First-principles data

When the bond scission of adsorbed RhCl(PF₃)₂ that gives Rh(PF₃)₂* and Cl* on rhodium (111) is calculated with rev-vdW-DF2 (remark: it probably has a faster way to split), the Rh-Cl bond length in the transition state (breaking bond) is 3.15 Å, the absolute value of the transition-state imaginary frequency, frozen slab is 26 cm⁻¹, the net charge on the adsorbate at the saddle point (Bader partitioning) is -0.39 e and the zero-point energy correction to the forward activation energy is 0.00 eV.